DFT results

## Ca3Cu2O5(010) surface (No. 71), thickness t = 3.8 Å
WC results
electron affinity (EA): 3.89 eV

## YCuSe2 (P3m1), (11-20) surface, 6.1 Å film
DFT-r2SCAN results
electron affinity (EA): 3.42 eV

## InGaSTe, two-dimensional crystal
DFT-PBEsol results
remark: doubtful
electron affinity (EA): 4.44 eV

## beryllium hydride (BeH2) (No. 122), (110) face, thickness t = 5.6 Å
DFT (LDA) results
electron affinity (EA): 2.32 eV